formula	symmetry	functional	formation energy from the elements [eV/atom]
CGe3Pb2Sn2	Pmm2	GGA-PBEsol	0.5
Ca2Ga3Mg	R-3m	HSE06	-0.4
FeIrSi2	P4/mmm	r²SCAN	-0.2
LiS4Zr2	P2/m	r²SCAN	-1.8